Simulation summary

hexagonal La2O3 (space group P-3m1), F on O's site next to a vacancy of O, charge -3, spin 1, on the O site with 6 La at a mean 2.73 Å and the O site with 4 La at a mean 2.39 Å, about C1 symmetry, nucleus: La with 6 O at 2.31 to 2.72 Å and 1 F at 2.95 Å, 3.83 Å from the atom with the most spin | HSE06 (remark: hardly checked against measurements for such a metal; the ground state is unsure; the orbital term is left out, and may be large; the isotropic part lacks core polarization) | ¹³⁹La isotropic hyperfine coupling constant 115 MHz | lanthanum-139 axial hyperfine parameter b (with A∥ = a + 2b) 12.5 MHz